Computed values

PBEsol run on Al₈Cu₃Co₃Rh₂ (Pmm2, no. 25) finished: longest distance from Co to its first shell of neighbours = 2.483 Å